Formula, System, Theory, Remark, Result
amorphous Al2O3 with 7.2 OH per nm², "C atom (in C12H31N4W; bonded to 3 H and C; one of 6 alike) of reacted W(NtBu)2(NMe2)2 (turned into C12H31N4W (with H from the slab, on O)), coverage 0.45 per nm²", r2SCAN ΔSCF on r2SCAN+rVV10 geometries, "its lab check passed, but had no case like this; one small patch, and a learned potential made the glass; the surface is metastable, as it has a lower form; other products may be lower", "C 1s BE (vs. E_vac of the adsorbate-free surface, one-point calibration to experiment) 290.24 eV"
half-monolayer (2×1) phase of O in triply coordinated sites on Mo(110), "C atom (in C6H13S; bonded to 2 H and 2 C; C-C 1.52 Å; one of 3 alike) of reacted HexSH (split into C6H13S (on Mo) and H (on Mo)), surface coverage 0.89 nm⁻²", r2SCAN ΔSCF on r2SCAN+rVV10 geometries, "its lab check passed, but had no case like this; other products may be lower", C 1s XPS peak position on a Fermi-referenced binding-energy scale calibrated with one measured line 284.31 eV
"SiO2 (amorphous, Si-CH3 coverage 4.1 nm⁻²)", "C atom (in C2H4O2; bonded to 3 H and C) of reacted acetic acid (turned into C3H7O2 (with CH3 from the slab, on Si)), surface coverage 0.69 nm⁻²", PBEsol ΔSCF on r2SCAN+rVV10 geometries, "its lab check passed, but had no case like this; one small patch, and a learned potential made the glass; other products may be lower", "C 1s BE (vs. E_vac of the adsorbate-free surface, one-point calibration to experiment) 289.57 eV"
"hydroxylated monoclinic HfO2(-111), with 2.3 terminal OH and 2.3 bridging OH per nm²", "C atom (in C4H10Al; bonded to 2 H, C and Al; C-C 1.54 Å, C-Al 1.97 Å) of the adsorbed product of the step O-H* + AlEt3 → O-AlEt2* + C2H6, coverage 0.76 per nm²", r2SCAN ΔSCF on r2SCAN+rVV10 geometries, "its lab check passed, but had no case like this; the product may have lower forms", "C 1s BE (vs. E_vac of the adsorbate-free surface, one-point calibration to experiment) 288.29 eV"
"Si(111), with one CH3 on each top Si atom", "surface C atom (bonded to 3 H, and to B of the adsorbate; 2.7 Å above the adsorbate-free surface's top heavy atom) beside reacted BF3 (split into CH3BF2 (with CH3 from the slab, with no bond to the surface) and F (on Si)), coverage 0.87 per nm²", PBEsol ΔSCF on r2SCAN+rVV10 geometries, "its lab check passed, but had no case like this; other products may be lower", "C 1s BE (vs. E_vac of the adsorbate-free surface, one-point calibration to experiment) 289.31 eV"
bare Ir(111), "C atom (bonded to H and 2 C, and to Ir of the surface; one of 2 alike) of intact adsorbed Pt(MeCp)Me3, coverage 0.98 per nm²", r2SCAN ΔSCF on r2SCAN+rVV10 geometries, "its lab check passed, but had no case like this", C 1s XPS peak position on a Fermi-referenced binding-energy scale calibrated with one measured line 283.89 eV
clean CoSi2(111) surface with Si–Co–Si trilayer termination, "C atom (in C6H16NSi; bonded to 3 H and C; one of 4 alike) of reacted SiH3(NiPr2) (split into C6H16NSi (on Co and Si) and H (on Co and Si)), surface coverage 0.91 nm⁻²", PBEsol ΔSCF on r2SCAN+rVV10 geometries, "its lab check passed, but had no case like this; other products may be lower", C 1s XPS peak position on a Fermi-referenced binding-energy scale calibrated with one measured line 284.38 eV
clean Ru(0001), "C atom (in C10H9Ru; bonded to H, 2 C and Ru; one of 7 alike) of the adsorbed product of the step RuCp2 → C10H9Ru* + H* (RuCp2 dissociates at a C-H bond of a ring), surface coverage 0.99 nm⁻²", r2SCAN ΔSCF on r2SCAN+rVV10 geometries, "its lab check passed, but had no case like this; the product may have lower forms; the hole is probably overscreened in this small cell; a charge-transfer final state, so the main line may lie higher", C 1s XPS peak position on a Fermi-referenced binding-energy scale calibrated with one measured line 284.88 eV